Calculated properties

hexagonal germanium(IV) oxide, F dopant on an O site neighboring a Hf dopant on a Ge site, charge 0, spin 1/2, about C1 symmetry, nucleus: Hf with 3 O at 1.90 to 1.93 Å and 1 F at 1.97 Å, part of the defect, 3.17 Å from the atom with the most spin by DFT-HSE06 (remark: this charge is never the stable one; the isotropic part lacks core polarization) -> smallest-magnitude principal value of the ¹⁷⁷Hf hyperfine tensor 39.8 MHz, hafnium-177 hyperfine interaction tensor eigenvalue with the middle absolute value 39.9 MHz, ¹⁷⁷Hf HFC principal value Aii (greatest in magnitude) 54.7 MHz
an O dangling bond (backed by one Ge) near the interface of GeO2 on Ge(110), 1.6 Å into the amorphous GeO2 from interface 1 by DFT-HSE06 (remark: one site in one model) -> net spin moment, q = -1 0.00 μ_B, closest-neighbor bond length of the O atom, to Ge, charge state -1 1.726 Å, IAO charge on the oxygen atom (q = -1) -0.85 e
amorphous-phase Ga2O3, Ga atom (bonded to 5 O; 2.89 Å from the defect) at interstitial H (charge +1; as a hydroxyl; nearest metals Ga at 2.5 Å, Ga at 2.5 Å, Ga at 2.8 Å, Ga at 2.9 Å and Ga at 3.2 Å) by DFT-r2SCAN (remark: such values missed their lab check; a learned potential made the glass; includes a lasting rearrangement of the glass) -> ⁷¹Ga QCC (C_Q) 16.8 MHz, EFG asymmetry parameter η 0.57
Bi monomer on bare TaC(100) by r2SCAN+rVV10 (remark: this method missed its lab check on metal adatoms) -> adsorption energy relative to the free atom (negative = bound) -2.839 eV
tetragonal P42/nmc Hf0.5Zr0.5O2 with Y and P substituting 6.25% and 6.25% of the cations, respectively, zero external stress, random alloy modelled by one Hf14Zr14Y2P2O64 SQS by r2SCAN+rVV10 (remark: not checked against measurements; the tetragonal cell is distorted, and is tetragonal only on average) -> ⟨ε∞⟩ 4.71
the aqueous cleavage of the Ge-O bond of Ge(OH)3-OGe(OH)3 (a cluster model of GeO2) by HF2⁻, 1 further explicit water, etchant at 1 mol/L, associative path by PBE0-D3(BJ)/SMD//B3LYP-D4 (remark: this method missed its lab check; the change with temperature is unreliable; with so few waters the barrier may be far off) -> base-10 logarithm of the per-bond Eyring rate in s⁻¹ at 80 °C and an etchant concentration of 1 mol L⁻¹ 8.3
amorphous gallium zinc oxide with an atomic Ga:Zn ratio of 1:5, Zn atom (bonded to 4 O; 3.96 Å from the defect) at an O vacancy holding two H (charge 0; as two H on metals; the missing O was bonded to 4 Zn; nearest metals Zn at 1.6 Å, Zn at 2.1 Å, Zn at 2.1 Å, Zn at 2.7 Å and Zn at 3.5 Å) by DFT-r2SCAN (remark: such values missed their lab check; a learned potential made the glass; includes a lasting rearrangement of the glass) -> ⁶⁷Zn NMR quadrupolar coupling parameter C_Q 23.8 MHz, EFG asymmetry parameter η 0.79
N on O's site with added H near the interface of amorphous HfO2 on amorphous InGa3Zn2O8, 0.6 Å into the amorphous InGa3Zn2O8 from interface 1 by HISS (remark: one site in one model; shallow levels aren't counted; the passivant doesn't stay bonded at the defect; includes a wider rearrangement of the stack; a more oxidized form may be more stable) -> lowest-formation-energy charge state with the Fermi level at the valence band edge of amorphous InGa3Zn2O8 6 e, stable charge state with the Fermi level at the conduction band minimum of a-InGa3Zn2O8 0.00 e
wurtzite AlN in P63mc, Co on Al's site, net spin 4 μB at charge 0 and 3 μB at charge -1 by DD-r2SCAN (remark: from an extrapolated curve; such barriers missed their lab check, and real ones can be far lower) -> classical thermal barrier for hole capture from the 1D configuration-coordinate model, starting charge state -1 1.20 eV
formation of 2 N* from surface-bound N2 on the (211) facet of Rh with NH already adsorbed at an areal density of 9.4 nm⁻², surface cell area 1.07 nm² by RPBE//rev-vdW-DF2 (remark: the barrier may be too high, as the path starts above the reactants' lowest state; the layer rearranges into a higher form than its reference, and a lower one may exist; the reactant is unbound in this method, so this means little) -> activation barrier relative to the adsorbed reactant 3.35 eV
an extra La atom in amorphous Y2O3, Fermi level at mid-gap by DFT-r2SCAN (remark: not checked against measurements; a learned potential made the glass) -> most stable charge state 3 e
amorphous oxide with a metal composition of In:Ga:Zn = 2:3:1, O atom (neighbours Ga at 1.86 Å (which has 4 O), In at 2.04 Å (5 O), In at 2.31 Å (5 O); 1.98 Å from the defect) at an O vacancy (charge +2; the missing O was bonded to 1 In and 2 Ga; nearest metals Ga at 2.2 Å, In at 2.2 Å, Ga at 2.8 Å, Zn at 3.0 Å and In at 3.1 Å) by DFT-r2SCAN (remark: not checked against measurements; a learned potential made the glass; without the cell's charged background, about 0.2 eV higher per unit of positive charge; with the core hole its sign may differ) -> initial-state chemical shift of the O 1s binding energy from its mean in the defect-free film 0.43 eV, defect-induced initial-state shift in the O 1s binding energy of the same atom 0.35 eV
wurtzite CdS in P63mc, Ir on Cd's site by r2SCAN+rVV10 with HSE06 band edges -> q_min (lowest stable charge state) 0.00 e
Ni substituting for one Ti atom at a depth of 3.1 Å in Si/Ti-terminated TiSi(210), setting with a > c > b by rev-vdW-DF2 -> height of the nickel atom over the uppermost atoms of the pristine surface -2.69 Å, displacement Δr of Ni from its nominal lattice site 0.47 Å, Ni–Si NN distance 2.46 Å, Ni–Ti NN distance 2.68 Å, net charge on nickel (Bader partitioning) -0.26 e, largest shift in a host atom's position 0.15 Å
reaction Hf(CH3O)(MeCp)2(CH3)* → Hf(MeCp)2(CH3)* + CH3O* on Si-terminated HfSi(210) (axes b < c < a) by harmonic transition-state theory on rev-vdW-DF2 (remark: this method missed its lab check on barriers; DFT didn't follow the whole path) -> log10 of the forward rate constant in s⁻¹ at 200 °C 8.8, log10 of the forward rate constant in s⁻¹ at 300 °C 9.4, log10 of the forward rate constant in s⁻¹ at 400 °C 9.9, common logarithm of the rate constant of the back reaction in s⁻¹ per site, at 300 °C and unit coverages 5.2, common logarithm of the reaction probability per molecule striking the surface from the gas at 300 °C 0.0
the gas-phase ligand exchange NbI5 + TiCl4 → NbClI4 + TiCl3I by PW6B95-D3(BJ)//ωB97X-D3(BJ) (remark: not checked against measurements) -> 298 K enthalpy of the transition structure for elementary step 2 of 2 on the singlet PES relative to infinitely separated reactants -22.5 kJ mol⁻¹
an extra Sn atom in amorphous Ta4N, relaxed from the largest voids, mean over sites by DFT-r2SCAN (remark: not checked against measurements; a learned potential made the glass) -> solution energy relative to bulk Sn 0.05 eV
amorphous In-Ga-Zn oxide (In:Ga:Zn = 1:4:1), O atom (of a hydroxyl; neighbours Zn at 1.91 Å (which has 4 O), In at 2.18 Å (6 O); H at 0.973 Å; 0.97 Å from the defect) at interstitial H (charge +1; as a hydroxyl; nearest metals Zn at 2.4 Å, Ga at 2.6 Å, In at 2.7 Å, Ga at 2.9 Å and Ga at 3.3 Å) by r2SCAN with a full core hole (remark: such values missed their lab check; a learned potential made the glass) -> E_onset(with defect) − E_onset(without defect) for the same atom's O K-edge absorption 1.18 eV, shift in the center of gravity of the O K-edge absorption relative to the same atom without the defect 0.61 eV
amorphous indium gallium oxide with an atomic In:Ga ratio of 2:1, In atom (bonded to 6 O; 2.68 Å from the defect) at interstitial H (charge -1; as a hydroxyl; nearest metals In at 2.5 Å, In at 2.7 Å, In at 2.7 Å, In at 2.7 Å and In at 2.8 Å) by DFT-r2SCAN (remark: such values missed their lab check, which had only other elements; a learned potential made the glass; metals trap two of the electrons, and in HSE06 such forms are almost never as stable as charge +1; includes a lasting rearrangement of the glass) -> quadrupole coupling constant C_Q of ¹¹⁵In 199 MHz, EFG asymmetry parameter η 0.47
clean Ni(111), ordered monolayer of the carboxylic acid C13H26O2 (R-COOH → RCOO* + ½ H2, R = dodecyl), Γ = 5.5 molecules nm⁻², 2/cell by rev-vdW-DF2 (remark: not checked against measurements) -> grafting energy per molecule from the vapour onto the ungrafted surface (favourable when negative) -1.75 eV, area-normalized reaction energy with respect to the uncoated substrate and the vapor (negative values favorable) -9.6 eV/nm², work function of the bare surface 5.37 eV
vacancy on the Ga site near the interface of SiO2 and GaN (1-100), 0.6 Å into the GaN from interface 2, at a site bonded to 3 N + 1 O, Fermi level at the VBM of GaN, against α-Ga by DFT-HSE06 (remark: one site in one model; includes a wider rearrangement of the stack; the carrier is trapped on other atoms nearby; not converged with the cell's size; a hybrid's energy for a metal is a doubtful reference; not checked against measurements) -> defect formation energy in charge state +2 2.38 eV, defect formation energy in charge state +1 3.01 eV
zincblende gallium monoarsenide, As antisite on the Ga site neighboring a Mg dopant on a Ga site, in the q = -1 charge state by DFT-r2SCAN -> QTAIM charge of a single As atom 1.5 Å away from the defect centre -0.77 e, QTAIM charge of a single As atom 2.0 Å away from the defect centre 0.22 e, mean Bader charge on 2 As atoms at 3.2 Å from the defect centre -0.58 e, mean Bader charge on 2 As atoms at 3.3 Å from the defect centre -0.94 e, mean Bader charge on 2 Ga atoms at 3.5 Å from the defect centre 0.66 e, Bader charge of one As atom 4.4 Å from the defect center (lower value of the 2 types at that distance) -0.93 e
the aqueous cleavage of the Ge-O bond of Ge(OGeH3)2(OH)-OGeH3 (a cluster model of GeO2) by HF, 3 further explicit waters, etchant at 1 mol/L, associative path by ωB97M-V/SMD//B3LYP-D4 (remark: this method missed its lab check) -> complexation free energy at 25 °C (reactant complex minus separated reactants) 14.8 kJ mol⁻¹, ΔG of TS1 for Ge-F bond formation at 25 °C with respect to the separate reactants 45.7 kJ mol⁻¹, G(first intermediate, adduct) − G(separated reactants) at 25 °C 24.6 kJ mol⁻¹, Gibbs free energy of the second transition state (H transfer) relative to the separated reactants at 25 °C 28.5 kJ mol⁻¹, ΔG of the second intermediate vs. separated reactants (adduct, 25 °C) 7.7 kJ mol⁻¹, ΔG(separated reactants → adduct IM3) at 25 °C 10.5 kJ mol⁻¹
amorphous In-Ga-Zn oxide (In:Ga:Zn = 1:2:1), H on metal at interstitial H (charge -1) by LAK on r2SCAN geometries (remark: such values missed their lab check, which had only other elements; a learned potential made the glass; most sites include a lasting rearrangement of the glass; most sites probably have a lower form) -> avg. absolute ²H QCC (C_Q, 31 sites) 0.068 MHz, smallest absolute ²H quadrupole coupling constant C_Q among 31 sites 0.032 MHz, max. absolute ²H QCC (C_Q, 31 sites) 0.105 MHz, ²H C_Q magnitude std. dev. (1σ, 31 sites) 0.016 MHz, average absolute quadrupolar coupling constant C_Q of H-2, 7 sites bonded to 1 Ga 0.078 MHz, magnitude of the ²H quadrupole coupling constant C_Q (e²qQ/h), mean of 11 sites bonded to 1 Ga and 1 Zn 0.063 MHz
wurtzite Al0.75Sc0.25N with O on 6.25% of the anion sites and compensating vacancies on 2.08% of the cation sites, (0001) film at +3% biaxial strain, one quasi-random Al35Sc12N45O3 cell, uniform polarization reversal through the layered hexagonal structure by HSE06 on r2SCAN+rVV10 geometries -> theoretical bandgap (at the transition state) 3.20 eV
ligand-exchange pathway from TaCl5 + In(CH3)3 to Ta(CH3)Cl4 + In(CH3)2Cl in the gas phase by ωB97X-D3(BJ) -> distance between the Ta and Cl atoms of the reacting bond in the first reactant 2.27 Å, Mayer bond order of the reacting Ta-Cl bond in the first reactant 1.22, Hirshfeld charge of Ta in the first reactant 0.61 e, separation between the In and C atoms of the second reactant's reacting bond 2.15 Å, BO_Mayer(In–C) of the reacting bond in reactant 2 1.03, In Hirshfeld charge (reactant 2) 0.60 e
H in an interstitial position in amorphous In-Ga-Sn-Zn oxide (In:Ga:Sn:Zn = 2:1:1:2), mean over 3 sampled sites with 2 Zn nearby by DFT-HSE06 (remark: a learned potential made the glass; probably too shallow; leaves out levels buried in the valence band) -> Kohn-Sham eigenvalue of the occupied H state minus E_CBM (q = -1) -1.72 eV
low-density amorphous structure of InGaZnO4 at 4.75 grams per cubic centimetre, O atom (bonded to 2 In and 1 Ga; 3.24 Å from the defect) at an O vacancy (charge 0; the missing O was bonded to 2 In and 1 Ga; nearest metals Ga at 1.4 Å, In at 2.0 Å, In at 2.0 Å, Ga at 3.1 Å and Zn at 3.1 Å) by DFT-r2SCAN (remark: such values missed their lab check; a learned potential made the glass) -> ¹⁷O quadrupolar coupling constant C_Q 5.22 MHz, EFG asymmetry parameter η 0.39
anatase (titanium(IV) oxide), N dopant on an O site neighboring a N dopant on an O site, charge +4, C2 symmetry, atom: one of the defect's two N, with 1 N and 2 Ti as neighbours by DFT-r2SCAN -> on-site force constant along the stiffest axis (all other atoms fixed) 141.8 eV/Å², intermediate principal value of the onsite force-constant tensor Φii (all other atoms clamped) 6.59 eV/Å², on-site force constant along the softest direction (all other atoms fixed) 3.52 eV/Å²
the gas-phase dissociation Pt(OH)(hfac) → Pt(OH) + hfac, hfac: hexafluoroacetylacetonato by ωB97M-V//ωB97X-D3(BJ) (remark: not checked against measurements) -> bond dissociation energy D_0 3.53 eV
surface reaction SiH4* → SiH3* + H* on nickel-terminated δ-Ni2Si(100) (axes b < a < c) precovered with 13.4 silicon atoms/nm², surface cell area 1.05 nm² by harmonic transition-state theory on r2SCAN+rVV10//rev-vdW-DF2 (remark: the same calculation in rev-vdW-DF2 missed its lab check on clean surfaces' barriers; the surface itself rearranges) -> log10 of the forward rate constant in s⁻¹ at 200 °C 7.5, log10 of the forward rate constant in s⁻¹ at 300 °C 8.2, log10 of the forward rate constant in s⁻¹ at 400 °C 8.7, common logarithm of the rate constant of the back reaction in s⁻¹ per site, at 300 °C and unit coverages -6.5, common logarithm of the reaction probability per molecule striking the surface from the gas at 300 °C -3.2
amorphous oxide with a metal composition of In:Ga:Zn = 2:1:3, Zn atom (neighbours O at 1.92, 1.93 and 2.04 Å; H at 1.69 Å; nearest metal In at 2.76 Å; 1.69 Å from the defect) at an O vacancy holding one H (charge +1; as H on metal; the missing O was bonded to 1 In, 1 Ga and 1 Zn; nearest metals Zn at 1.9 Å, In at 2.2 Å, In at 3.0 Å, Zn at 3.1 Å and Zn at 3.1 Å) by LAK on r2SCAN geometries (remark: such values missed their lab check; a learned potential made the glass; includes a lasting rearrangement of the glass) -> ⁶⁷Zn NMR quadrupolar coupling parameter C_Q 15.9 MHz, EFG asymmetry parameter η 0.70